First-principles data

We ran hybrid DFT (HSE06) on AlGeAsO$_6$ in P4$_2$nm and found that its calculated energy band gap is 3.93 eV.

When SrHo$_2$Te$_4$ in R$\bar{3}$m is calculated with hybrid DFT (HSE06) (remark: 4f levels left out), the calculated energy band gap is 1.68 eV.

We ran DFT (r2SCAN) on Ti$_5$CuAl$_4$ in P4/m and found that its calculated energy band gap is 0.00 eV.

We ran DFT (r2SCAN) on CsBe$_2$ScAl$_6$V$_2$O$_{18}$ in R$\bar{3}$m and found that its calculated energy band gap is 3.08 eV.

We ran hybrid DFT (HSE06) on Rb$_4$NaVWO$_4$F$_8$ in P2$_1$/m and found that its calculated energy band gap is 4.72 eV.

When Mg24PN15 in C2 is calculated with r²SCANh, the calculated energy band gap is 2.39 eV.

We ran r²SCAN+U+rVV10 on Mo$_9$O$_{23}$F$_8$ in Pc and found that its calculated energy band gap is 2.69 eV.

We ran hybrid DFT (HSE06) on CuZn$_2$InS$_4$ in I$\bar{4}$ and found that its calculated energy band gap is 2.02 eV.

When Sn9As6OSe2 in Cm is calculated with DFT (r2SCAN), the calculated energy band gap is 0.00 eV.

When ordered CaTe$_{0.8}$S$_{0.2}$ in R$\bar{3}$m is calculated with hybrid DFT (HSE06), the calculated energy band gap is 2.20 eV.

When KGd$_3$S$_4$F$_2$ in P$\bar{3}$m1 is calculated with hybrid DFT (HSE06), the calculated energy band gap is 3.00 eV.

We ran r²SCANh on Rb$_4$La$_4$Ta$_7$ReO$_{28}$ in P1 and found that its calculated energy band gap is 1.31 eV.

We ran r²SCAN+rVV10 on AgCd$_4$InTe$_2$Se$_4$ in C2 and found that its calculated energy band gap is 0.59 eV.

We ran DD-r²SCANH with spin-orbit coupling on MgZrS3 in R-3 and found that its calculated energy band gap is 2.65 eV.

We ran DFT (r2SCAN) on Mg$_3$Pd$_2$Te in I4/mmm and found that its calculated energy band gap is 0.00 eV.

We ran DFT (r2SCAN) on Ti$_3$TaNi$_{12}$ in P$\bar{6}$m2 and found that its calculated energy band gap is 0.00 eV.

When Ba$_8$Ta$_{16}$PoO$_{24}$(PO$_3$)(PO$_4$)$_{15}$ in P1 is calculated with hybrid DFT (HSE06), the calculated energy band gap is 2.54 eV.

We ran DFT (r2SCAN) on Ta$_3$AlSi$_5$ in C2 and found that its calculated energy band gap is 0.00 eV.

We ran hybrid DFT (HSE06) on InGa$_3$S$_5$ in R32 and found that its calculated energy band gap is 1.82 eV.

When Al8OsW11O48 in P1 (start: r²SCAN) is calculated with GW (G0W0@r²SCAN), the calculated energy band gap is 4.01 eV.

We ran hybrid DFT (HSE06) on Gd2Mo3O12 in C2/c and found that its calculated energy band gap is 4.99 eV.

We ran r²SCAN+U on Mg8CdMo15O32 in Cm and found that its calculated energy band gap is 1.12 eV.

When Hf$_2$GeN$_4$ in Fd$\bar{3}$m is calculated with DFT-PBEsol, the calculated energy band gap is 0.00 eV.

Measurements on BaO (Fm-3m) find a band gap of 4.0 eV (rocksalt). When rock-salt BaO in Fm-3m (start: r²SCAN) is calculated with GW (G0W0@r²SCAN), the calculated energy band gap is 3.85 eV.

When ordered K$_{0.5}$Na$_{0.5}$Si in I4$_1$/acd is calculated with DD-r²SCANH, the calculated energy band gap is 1.62 eV.

We ran DFT (LDA) on Sc$_8$WN$_{10}$ in C2/m and found that its calculated energy band gap is 0.00 eV.

When Ni$_2$AlSn$_2$ in P$\bar{3}$m1 is calculated with DFT-PBEsol, the calculated energy band gap is 0.00 eV.

In the lab, InAs (F-43m) shows a band gap of 0.35 eV (cubic, 293 K). We ran HSEsol on ZB indium(III) arsenide and found that its calculated energy band gap is 0.41 eV.

When Cu$_{15}$Zn$_8$InGe$_8$S$_{32}$ in P$\bar{4}$ is calculated with r²SCANh, the calculated energy band gap is 0.94 eV.

We ran hybrid DFT (HSE06) on LiBaCuSnS$_4$ in I$\bar{4}$ and found that its calculated energy band gap is 2.30 eV.

We ran hybrid DFT (HSE06) on Ac2SbP in P63/mmc and found that its calculated energy band gap is 0.06 eV.

We ran hybrid DFT (HSE06) on ordered Ge$_3$Ir$_2$Te$_{1.5}$Se$_{1.5}$ in R$\bar{3}$ and found that its calculated energy band gap is 1.31 eV.